Simulation summary

formula & case & theory & remark & result \\
\hline
HCOOH on the OH/H-terminated Si$_{0.5}$Ge$_{0.5}$(100) surface (OH on each dimer's Si, H on its Ge, on alternate sides of the row) & coverage 0.82 per nm², intact & ωB97M-V//r2SCAN+rVV10 & not checked against measurements; one random arrangement of the alloy & adsorption energy (negative if bound) -0.77 eV \\
amorphous multicomponent oxide with In, Ga and Zn cations in a mole ratio of 2:3:1 & O vacancy with one H 2.3 Å away (charge 0; as H on metal; the missing O was bonded to 2 Ga and 1 Zn; the metals nearest to the vacant site are Ga at 1.6 Å, Zn at 2.6 Å, Ga at 2.9 Å, Zn at 3.4 Å and Ga at 3.4 Å) & LAK on r2SCAN geometries & not checked against measurements; a learned potential made the glass; this form is never the stable one in HSE06 & second-moment width √M$_2$ of the full In, Ga and H ESR hyperfine envelope 143.3 mT; overall ESR hyperfine broadening from In, Ga and H nuclei (standard deviation σ, single dominant nucleus excluded) 26.4 mT; participation ratio (PR) of the spin density as a fraction of a roughly 170-atom cell 0.021 \\
gas-phase dissociative electron attachment e⁻ + WOF4(NHMe2) → WF4(NHMe2)⁻ (as loosely held pieces) + O & - & ωB97M-V//ωB97X-D3(BJ) & not checked against measurements & thermochemical onset at 0 K 5.76 eV \\
coherent, periodic (001) multilayer of perovskite-phase BaTiO$_3$ and BaZrO$_3$ & 1 and 1 cation planes in turn, stress-free, space group Amm2, pseudocubic axes a ≤ b & r2SCAN+rVV10 & not checked against measurements & average polar displacement of Ti along a 0.173 Å; average b-axis polar displacement of titanium atoms 0.173 Å; average Ti polar off-centering along c 0.000 Å \\
Pd at a Σ = 7 (0001) twist boundary in hcp Ru & one solute atom per 1.33 nm² & DFT-r2SCAN & this method missed its lab check & solute segregation energy to the lowest-energy site from a substitutional site in bulk Ru (negative if bound) -0.44 eV \\
the gas-phase oxidative addition Ir(C2H4)Cp + CH4 → IrH(C2H4)(CH3)Cp & - & ωB97X-D3(BJ) & - & Hirshfeld atomic charge on iridium in reactant 1 0.16 e; length of the reacting C–H bond in the second reactant 1.10 Å; Mayer bond order in reactant 2 of the C–H bond involved in the reaction 1.00; Hirshfeld charge at the C center of the second reactant -0.17 e \\
GeS$_2$ with an amorphous structure & reaction Ge-S + NH3 → Ge-NH2 + H-S of one molecule with one Ge-S bond, mean over 3 typical bonds & rev-vdW-DF2 on r2SCAN+rVV10 geometries & the same calculation in r2SCAN+rVV10 missed its lab check on reaction energies; a learned potential made the glass & energy of the product minus that of the free molecule plus the empty glass 0.62 eV \\
In-on-Hf substitutional defect near the amorphous HfO$_2$/amorphous In$_3$GaZn$_2$O$_8$ heterointerface & 1.2 Å into the amorphous HfO2 from interface 1, at a site bonded to 6 O & DFT-HSE06 & one site in one model; this method missed its lab check & isotropic O-17 hyperfine coupling constant of the atom with the largest spin density, charge state 0 -48.7 MHz \\
a single Bi adatom at a close-packed step of Rh(100) & - & transition-state theory on PBEsol & the same calculation in r2SCAN+rVV10 missed its lab check on barriers & edge-diffusion jump rate per path along the base of the step at 25 °C 6600 s⁻¹; edge-diffusion jump rate per path along the base of the step at 100 °C 340000 s⁻¹; edge-diffusion jump rate per path along the base of the step at 250 °C 3e+07 s⁻¹; edge-diffusion jump rate per path along the base of the step at 400 °C 3.7e+08 s⁻¹ \\
As substituting for Si at the coincidence interface of tetragonal MoSi$_2$(110) with bilayer graphene & substituting on the most compressed Si site, one solute atom per 0.71 nm², matched at 4:13 surface cells, rotated by 13.9°, graphene strained by 2.1% and 1.8% & r2SCAN+rVV10 & not checked against measurements; an idealized interface, with no sites tried inside the graphene & segregation energy relative to a substitutional site in bulk MoSi$_2$ (negative = favorable segregation) -0.11 eV \\
Si(100)-(2×1), with one H on each dimer atom & reaction Si-H* + B(OiPr)3 → Si-B(OiPr)2* + iPrOH (ligand exchange on a hydrogen-ended surface), 1.18 nm² cell & HSE06-D3(BJ)//r2SCAN+rVV10 & not checked against measurements & adsorption energy E$_{ads}$ of the reactant (negative = exothermic) -0.69 eV; reaction energy with reactants and products at infinite separation 0.87 eV; E$_{rxn}$ at the preferred site among those considered (non-interacting reactants to non-interacting products) 0.81 eV; energy of the adsorbed products relative to the separated reactants, prior to desorption 0.64 eV; ΔE for desorption of the volatile product 0.24 eV \\
CH$_3$CHCHN(CH$_3$)CH$_3$ on Al-terminated Ni$_2$Al$_3$(10$\bar{1}$1) & - & r2SCAN+rVV10//rev-vdW-DF2 & the same calculation in rev-vdW-DF2 missed its lab check on binding energies & harmonic Gibbs free energy of adsorption at 10 Pa and 200 °C -0.86 eV; harmonic Gibbs free energy of adsorption at 10 Pa and 300 °C -0.54 eV; harmonic Gibbs free energy of adsorption at 10 Pa and 400 °C -0.24 eV \\